Crystal, Space group, System, Functional, E_f [eV per atom], experimental value
CsS4W2, No. 2, spin polarization neglected, r2SCAN+rVV10, -1.00, -
tetragonal germania, -, -, PBE0, -1.70, "formation enthalpy -138.7 kcal/mol, or -2.005 eV/atom (tetragonal, 298 K)"